First-principles data

PBEsol+D3(BJ) gives the (11-20) face of InGaZnO4 (IGZO) in R3m (5.0 Å film) an electron affinity of 4.61 eV.
When HfO2 (phase not stated) is measured, the electron affinity is 2.7 eV. DFT (LDA) predicts that the (100) face of t-hafnium oxide (9.0 Å film) has an electron affinity of 2.20 eV.